PET-OMAD-S (machine-learned potential) predicts that Ag3Bi (P-6m2) has an E_form of 0.18 eV atom⁻¹.

MACE-MPA-0 (machine-learned potential) gives ordered Ba0.5Sr0.5NbO3 (Fm-3m) an E_form of -2.91 eV atom⁻¹.

SevenNet-l3i5 (machine-learned potential) predicts that ordered Cd0.5Zn0.5SnO2 (P4mm) (remark: doubtful: it includes the strain energy of another functional's geometry) has an E_form of -1.03 eV atom⁻¹.

r²SCAN gives KLaSn2O6 (P4/mmm) an E_form of -2.44 eV atom⁻¹.

PET-OMat-S (machine-learned potential) predicts that CuGaSTe (Pm) has an E_form of -0.19 eV atom⁻¹.

r²SCAN predicts that Ba3Hf2SnO9 (P-3m1) (remark: doubtful: it includes the strain energy of another functional's geometry) has an E_form of -3.33 eV atom⁻¹.

PBE+D3(BJ) predicts that GaB5N4P2 (P3m1) has an E_form of -0.11 eV atom⁻¹.

SevenNet-0 (machine-learned potential) gives LaCaBi (I4/mmm) an E_form of -0.74 eV atom⁻¹.

rev-vdW-DF2 predicts that ordered Hf0.5Zr0.5S2 (P3m1) has an E_form of -1.71 eV atom⁻¹.

MACE-MPA-0 (machine-learned potential) predicts that Li4CaN2 (I4_1/amd) has an E_form of -0.53 eV atom⁻¹.

MACE-MPA-0 (machine-learned potential) gives TiIr4Al (F-43m) an E_form of -0.21 eV atom⁻¹.

PBE predicts that NbZrO4 (P4/nbm) has an E_form of -2.88 eV atom⁻¹.

MS2 gives Co2NiSi6 (P-3m1) (remark: doubtful: it includes the strain energy of another functional's geometry) an E_form of -0.30 eV atom⁻¹.

PET-MAD-S 1.6 (machine-learned potential) predicts that YScAlN3 (P3m1) has an E_form of -1.74 eV atom⁻¹.

SevenNet-l3i5 (machine-learned potential) predicts that ordered Ge0.5Si0.5O2 (I4_1md) has an E_form of -2.09 eV atom⁻¹.

LDA gives TiIrCoAl (Pmmm) (remark: doubtful: it includes the strain energy of another functional's geometry) an E_form of -0.75 eV atom⁻¹.

PBEsol predicts that WCo2Al (Fm-3m) has an E_form of -0.18 eV atom⁻¹.

LDA gives InAlO3 (R3c) an E_form of -2.56 eV atom⁻¹.

PBE predicts that Co2PtNiSi4 (Pm) has an E_form of -0.58 eV atom⁻¹.

MACE-MPA-0 (machine-learned potential) predicts that ordered In0.5Ga0.25Al0.25N (P3m1) has an E_form of -0.40 eV atom⁻¹.

LDA gives La2FeMnO6 (Fm-3m) an E_form of -2.84 eV atom⁻¹.

PBEsol predicts that MgZnNF (P3m1) has an E_form of -1.07 eV atom⁻¹.

MACE-MPA-0 (machine-learned potential) predicts that ordered W0.5Mo0.5N (P-6m2) has an E_form of -0.19 eV atom⁻¹.

LDA predicts that Sb2Sr2CaCu2O8 (I4/mmm) (remark: doubtful: it includes the strain energy of another functional's geometry) has an E_form of -2.07 eV atom⁻¹.